DFT results

ramsdellite TiO2 [Pnma], (110) surface by r2SCAN meta-GGA → specific surface energy 0.66 J/m^2; vs expt.: TiO2 (rutile, P42/mnm): mean surface energy = 2.2 J/m² (surface enthalpy)
calcium silver beryllium fluoride Ca7Ag24BeF48 [Cm], (2 0 -1) slab by r2SCAN meta-GGA (remark: may be polar) → specific surface energy 0.40 J/m^2
Pd3PtInAl [Pmn21], (011) surface by r2SCAN+rVV10 → specific surface energy 1.78 J/m^2
InSbO4 [P2/c], (10-1) surface by r2SCAN meta-GGA → specific surface energy 1.37 J/m^2
Mo8BeCa7Sr4Ba12O48 (1 1 0) surface [Cm] by r2SCAN meta-GGA → specific surface energy 0.93 J/m^2
Zn3Be12Cu8Zr2Sc4 (0 0 1) surface [C2/m] by r2SCAN meta-GGA → specific surface energy 1.89 J/m^2
Ta-W-Ni compound Ta3WNi2 [Fmm2], (0 1 0) slab, non-spin-polarized by r2SCAN meta-GGA → specific surface energy 3.04 J/m^2
SnGa4Sb2Te (1 1 0) surface [I-42m] by r2SCAN+rVV10 → specific surface energy 0.65 J/m^2
AlBeCaPN4 (10-11) surface [P31] by r2SCAN meta-GGA (remark: may be polar) → specific surface energy 1.98 J/m^2
Al2CuPN4 (2 3 0) surface [Pmn21] by r2SCAN+rVV10 → specific surface energy 2.22 J/m^2
V2PaSi2C (1 1 6) surface [I4/mmm] by r2SCAN meta-GGA → specific surface energy 2.06 J/m^2
strontium nickel germanide SrNi2Ge2 [I4/mmm], (0 0 1) slab, non-spin-polarized by DFT (PBEsol) → specific surface energy 1.11 J/m^2